| compound | symmetry | functional | remark | formation energy per atom [eV per atom] |
|---|---|---|---|---|
| Cs2CaCl4 | I4/mmm | DFT-PBEsol | - | -2.27 |
| Ga2AlP2Sb | Cm, No. 8 | MACE-MPA-0+D3(BJ) (machine-learned potential) | - | -0.33 |
| Cr2GaN | R3m, No. 160 | DFT (r2SCAN) | doubtful: it includes the strain energy of another functional's geometry | -0.24 |
| SrMgZn | P4/nmm | hybrid DFT (HSE06) | doubtful: it includes the strain energy of another functional's geometry | -0.15 |
| InGaSb2 | Pmn21, No. 31 | DFT (r2SCAN) | - | -0.22 |
| CdSn4Se5 | I4/m, No. 87 | DFT (LDA) | doubtful: it includes the strain energy of another functional's geometry | -0.41 |
| MgHgTe2 | Pmn21, No. 31 | PET-OMAD-S (machine-learned potential) | - | -0.47 |
| Ni10Si2Se3S | Amm2, No. 38 | SevenNet-0 (machine-learned potential) | doubtful: it includes the strain energy of another functional's geometry | -0.39 |
| NiAuSn4 | P21/c, No. 14 | DFT-PBEsol | - | -0.14 |
| Yb2AgAuIn4 | Amm2, No. 38 | AM05 | doubtful: it includes the strain energy of another functional's geometry | -0.52 |
| BaSr3S4 | P63/mmc, No. 194 | hybrid DFT (HSE06) | - | -2.18 |
| SrCaPd2Ga4Si2 | C2, No. 5 | r²SCAN+SOC | - | -0.61 |
| monoclinic In2Ge2O7 | - | hybrid DFT (HSE06) | - | -1.75 |
| Pt8Ga | I4/mmm | PET-OMat-S (machine-learned potential) | - | -0.19 |
| Pd4Au3 | Immm, No. 71 | MACE-MPA-0 (machine-learned potential) | - | -0.07 |
| HfMo2N3 | P6322, No. 182 | DFT (r2SCAN) | - | -0.87 |
| Hf3PtCu2Zn3 | P-62m, No. 189 | PET-MAD-S 1.6 (machine-learned potential) | doubtful: it relaxed to a cell whose proportions differ from the given one's by over 8% | -0.44 |
| LaYO4 | Cm, No. 8 | r²SCAN+D3(BJ) | - | -3.21 |
| HfZr2TiS2O6 | C2, No. 5 | DFT (r2SCAN) | - | -2.93 |
| BaMgCu | P-62m, No. 189 | DFT (r2SCAN) | - | 0.00 |
| Rh21Ni2Pt | Immm, No. 71 | DFT-PBEsol | - | 0.02 |
| Ti2CAs | R-3m, No. 166 | BEEF-vdW | doubtful: it includes the strain energy of another functional's geometry | -0.80 |
| In5Ge | Cmmm, No. 65 | BEEF-vdW | doubtful: it includes the strain energy of another functional's geometry | 0.10 |
| W2Te3Se3 | P-1 | rVV10 | - | -0.01 |